## fluorinated m-ZrO₂(1̄11), F areal density 18.0 × 10¹⁴ cm⁻², reaction Zr(NMe2)3* + F* + HNMe2(g) → Zr(NMe2)4* + HF(g) at a top Zr atom (originally bonded to 6 F; already out on the surface, 6.4 Å from its lattice site), in a rebuilt form of the surface, 1.33 nm² cell
HSE06-D3(BJ)//r²SCAN+rVV10 results
remark: not checked against measurements; includes a rearrangement of the surface; the surface has many rebuilt forms, and lower ones may exist; the surface is metastable, as it has a lower form
energy of reaction for ligand uptake: 0.81 eV

## amorphous InGaZnO₄ generated with a cooling rate of 3 K/ps, Zn atom (with a share of the trapped electrons; neighbours O at 1.96, 2.21 and 2.31 Å; nearest metal Zn at 2.53 Å; 1.57 Å from the defect) at an O vacancy with one H 3.4 Å away (charge -1; as H on metal; the missing O was bonded to 2 Ga and 2 Zn; the metals nearest to the vacant site are Zn at 1.3 Å, Zn at 1.6 Å, Ga at 2.3 Å, In at 2.8 Å and Ga at 3.2 Å)
HSE06 ΔSCF on r²SCAN geometries results
remark: not checked against measurements; a learned potential made the glass; it may ionize in a larger cell; metals trap two of the electrons, and in HSE06 such forms are almost never as stable as charge +1; without the cell's charged background, about 0.2 eV higher per unit of positive charge
Zn 2p chemical shift in binding energy, referenced to the average of all Zn sites in the defect-free film: -0.29 eV

## intermediate complex in the ligand exchange TaH(CH₃)₂Cl₂ + BH₃ → TaH₂(CH₃)Cl₂ + BH₂CH₃ in the gas phase, singlet, with both the old and the new bonds
PW6B95-D3(BJ)//ωB97X-D3(BJ) results
remark: not checked against measurements
enthalpy relative to the separated reactants at 298 K: -164.2 kJ/mol

## Si-for-Ta substitution in amorphous Ta₄₀W₃₅Si₂₅, mean over sites
r2SCAN results
remark: not checked against measurements; a learned potential made the glass; only 2 sites gave a value; sites were chosen for an easy hop of the host's atom
hopping barrier to a neighbouring vacant Ta site: 0.19 eV

## elementary step IrF₆* → IrF₅* + F* on Al-covered Ir(211) with 3.7 preadsorbed Al atoms per nm², 1.09 nm² cell
optB88-vdW//rev-vdW-DF2 results
remark: the same calculation in rev-vdW-DF2 missed its lab check on clean surfaces' barriers; the surface itself rearranges
TS energy vs. gas-phase reactant: -5.89 eV

## Os (space group P6₃/mmc, #194), Sc on Os's site at the I2 stacking fault on (0001)
r2SCAN results
remark: this method missed its lab check
change in fault energy per 1% of sites, estimated for a dilute random solid solution: -35.2 mJ/m²

## Ti₂AlN (space group P6₃/mmc, #194), diffusion of interstitial fluorine, at the highest saddle for diffusion in three dimensions, F next to 1 Al and 3 Ti, host N displaced off the lattice sites
r2SCAN results
F LVM energy (lowest of 3 modes, fixed host): 33 meV
second-lowest of the three local vibrational mode energies of F (host atoms fixed): 44 meV
highest vibrational mode energy ħω of F (host atoms fixed): 70 meV

## amorphous In-Ga-Zn oxide (In:Ga:Zn = 3:2:1), O atom (bonded to 1 In and 2 Ga; to 2 In and 1 Ga without the defect; 2.46 Å from the defect) at an O vacancy holding two H (charge 0; as two H on metals; the missing O was bonded to 2 In and 2 Ga; nearest metals Ga at 1.6 Å, Ga at 1.9 Å, In at 2.9 Å, In at 3.4 Å and In at 3.5 Å)
r2SCAN results
remark: not checked against measurements; a learned potential made the glass; includes a lasting rearrangement of the glass; with the core hole its sign may differ
O 1s BE shift (initial state only) vs. mean O BE of the defect-free film: -0.08 eV
ΔE_B(O 1s, initial state) with respect to the same site in the defect-free cell: 0.84 eV

## diffusion of the interstitial B along the Σ3 (112)[1-10] symmetric tilt grain boundary in L12 Al3Sc
PBEsol results
remark: not checked against measurements
point-defect segregation energy from bulk Al₃Sc (negative if exothermic): -1.16 eV

## HfO₂ (space group Pca2₁, #29), Si_Hf-N_O, charge 0, spin 1/2, on the O site with 3 Hf at a mean 2.10 Å, about C1 symmetry, nucleus: Si with 4 O at 1.69 to 1.97 Å and 1 N at 1.83 Å, part of the defect, 1.83 Å from the atom with the most spin
r²SCAN on HSE06 geometries results
remark: this charge is never the stable one; the electron may be partly the host's own; the isotropic part lacks core polarization
A_iso(²⁹Si): 41.6 MHz
b(²⁹Si) (A∥ = a + 2b): 0.85 MHz

## Mn on the Si site at the (101) twin boundary in MnP-type NiSi, 1.98 solute atoms per nm²
LDA results
remark: a lower structure may exist
local magnetic moment on the Mn solute: 3.51 μ_B

## α-Al₂O₃, Ga_Al-Ga_Al, charge +1, spin 1/2, about C1 symmetry, nucleus: Ga with 6 O at 1.87 to 2.15 Å, part of the defect, 2.15 Å from the atom with the most spin
PBEsol on HSE06 geometries results
remark: the isotropic part lacks core polarization
⁶⁹Ga isotropic hyperfine coupling: -18.8 MHz
anisotropic part (A∥ − a_iso)/2 of the ⁶⁹Ga hyperfine interaction: 0.40 MHz

## MgO, Sc_Mg-F_O, charge +1, spin 1/2, about C2v symmetry, nucleus: Sc with 5 O at 2.12 to 2.20 Å and 1 F at 2.26 Å, part of the defect and with the most spin
HSE06 results
remark: transition-metal guests' couplings missed their lab check; the orbital term is left out, and may be large
A(⁴⁵Sc) principal value of smallest magnitude: -96.8 MHz
⁴⁵Sc A-tensor principal component of intermediate magnitude: -98.7 MHz
principal ⁴⁵Sc hyperfine coupling constant (largest in magnitude): -222 MHz
core-polarization contribution to the ⁴⁵Sc isotropic hyperfine coupling constant: -152 MHz

## ZrN (space group Fm3̄m, #225), Oᵢ, most stable site, O next to 4 Zr and 4 N, O taken from H2O with release of H2
RPBE on rescaled r²SCAN geometries results
remark: not checked against measurements
dissolution energy neglecting zero-point vibrations: 2.22 eV
ZPE-corrected solution energy (ZPE from r2SCAN): 2.05 eV

## RuCl₄ adsorbed on Ru/Si-terminated CsCl-type RuSi(110) precovered with 4.1 I per nm², 0.97 nm² cell
optB88-vdW//rev-vdW-DF2 results
remark: the same calculation in rev-vdW-DF2 missed its lab check on clean surfaces; the layer rearranges into a higher form than its reference, and a lower one may exist; an adsorbed state may be short-lived
E_ad (negative = bound): -2.92 eV
ΔΔE_ads vs. clean surface (positive = weaker binding): 1.35 eV

## gaseous SbCl3(py), name: trichloro(pyridine)antimony
G0W0@ωB97X-D3(BJ)//ωB97X-D3(BJ) results
remark: not checked against measurements
electron binding energy of occupied level 14, numbered downward from the highest with degenerate levels taken together: 15.7 eV
electron binding energy of occupied level 15, numbered downward from the highest with degenerate levels taken together: 16.9 eV
electron binding energy of occupied level 16, numbered downward from the highest with degenerate levels taken together: 16.9 eV
electron binding energy of occupied level 17, numbered downward from the highest with degenerate levels taken together: 17.7 eV
electron binding energy of occupied level 18, numbered downward from the highest with degenerate levels taken together: 18.5 eV
electron binding energy of occupied level 19, numbered downward from the highest with degenerate levels taken together: 21.3 eV

## the aqueous cleavage of the Si-N bond of SiCl(OH)2-NHSiH3 (a cluster model of nitride with leftover Cl) by F⁻ with NH4⁺, 3 further explicit waters, etchant at 1 mol/L, its parts already together, associative path
LC-ωPBE-D3(BJ)/SMD//B3LYP-D4 results
remark: this method missed its lab check
ΔG(separated reactants → adduct IM3) at 25 °C: 18.7 kJ/mol
G_rel of the 4th TS (Si–N bond-breaking step, 25 °C, separated reactants as reference): 29.5 kJ/mol
Gibbs free energy of the product complex relative to the separated reactants at 25 °C: -9.2 kJ/mol

## amorphous indium-zinc oxide (1:5 In:Zn), O atom (neighbours Zn at 1.96 Å (which has 4 O), Zn at 1.97 Å (4 O), Zn at 2.08 Å (4 O), Zn at 2.18 Å (3 O); 2.72 Å from the defect) at an O vacancy (charge 0; the missing O was bonded to 4 Zn; nearest metals Zn at 1.4 Å, Zn at 1.7 Å, Zn at 2.1 Å, Zn at 2.5 Å and Zn at 3.6 Å)
r²SCAN with a full core hole results
remark: such values missed their lab check; a learned potential made the glass
change in oxygen K-edge X-ray absorption onset energy from that of the same atom without the defect: 0.03 eV
change in oxygen K-edge X-ray absorption centroid energy from that of the same atom without the defect: -0.25 eV

## reaction intermediate for Sn–O bond cleavage by F⁻ in Sn(OH)F₂-OSn(OH)₃ (SnO₂ cluster model) in aqueous solution, 3 further explicit waters, etchant at 1 mol/L, a path on which the metal first binds the new group; at this point: with the bond whole and a new group other than water on the metal
ωB97M-V/SMD//B3LYP-D4 results
Wiberg bond index (WBI) for the Sn-O bond to the departing group: 0.39
IAO net charge q(Sn) of the central atom: 2.06 e
IAO charge on the leaving O: -0.86 e

## ferroelectric LiTaO₃ (space group R3c, #161), Pdᵢ
r²SCAN with HSE06 band edges results
remark: a lower state may be missing; less sure for a partly filled d or f shell; a charge may not be stable; the host's gap is unsure; the guest may have taken a host atom's site
transition level ε(3+/2+) measured from the VBM: 2.44 eV
transition level ε(3+/2+) measured down from the CBM: 3.00 eV
transition level ε(2+/+) measured from the VBM: 3.43 eV
transition level ε(2+/+) measured down from the CBM: 2.00 eV
transition level ε(+/0) measured from the VBM: 3.61 eV
transition level ε(+/0) measured down from the CBM: 1.82 eV

## reaction C2H6* → 2 CH3* on Al/Cu-terminated η2-CuAl(001) (axes b < c < a)
harmonic transition-state theory on rev-vdW-DF2 results
remark: this method missed its lab check on barriers
log10 of the forward rate constant in s⁻¹ at 200 °C: -10.2
log10 of the forward rate constant in s⁻¹ at 300 °C: -6.1
log10 of the forward rate constant in s⁻¹ at 400 °C: -3.2
log10 of the reverse rate coefficient in s⁻¹ per surface site at 300 °C, for unit coverages of the reacting species: -10.8
log10 of the reaction probability per gas-surface collision at 300 °C: -18.0

## Si(001)-(2×1):H, reaction GeH3SiH3(g) + H* → SiH3* + GeH4(g) (exchange with a surface group; the molecule's Si atom gives one of its own H atoms to the leaving group, and takes the surface's) at a surface Si atom, 2.36 nm² cell
HSE06-D3(BJ)//r²SCAN+rVV10 results
remark: not checked against measurements; a lower path may exist
forward barrier from the adsorbed state: 2.09 eV
E(TS) − E(separated reactants): 1.56 eV
transition-state energy relative to the adsorbed products: 2.03 eV
overall ΔE‡ including the desorption step (greatest rise from any state to any that follows it): 2.09 eV

## loss of one H atom from adsorbed HCOOH to the Ru(0001) surface, leaving HCOO* and H*, at a CH₂CHCHCH₂ precoverage of 2.0 per nm², 1.02 nm² cell
harmonic transition-state theory on r²SCAN+rVV10//rev-vdW-DF2 results
remark: the same calculation in rev-vdW-DF2 missed its lab check on clean surfaces' barriers
log10 of the forward rate constant in s⁻¹ at 200 °C: 13.0
log10 of the forward rate constant in s⁻¹ at 300 °C: 13.1
log10 of the forward rate constant in s⁻¹ at 400 °C: 13.1
log10 of the reverse rate coefficient in s⁻¹ per surface site at 300 °C, for unit coverages of the reacting species: 2.6

## amorphous In-Ga-Zn oxide (In:Ga:Zn = 5:1:3), O atom (bonded to 2 In and 2 Zn; 2.79 Å from the defect) at an O vacancy holding one H (charge +1; as H on metal; the missing O was bonded to 2 In and 2 Zn; nearest metals Zn at 1.8 Å, In at 2.2 Å, In at 2.2 Å, Zn at 2.9 Å and Zn at 3.5 Å)
LAK on r²SCAN geometries results
remark: such values missed their lab check; a learned potential made the glass
C_Q(¹⁷O): 3.70 MHz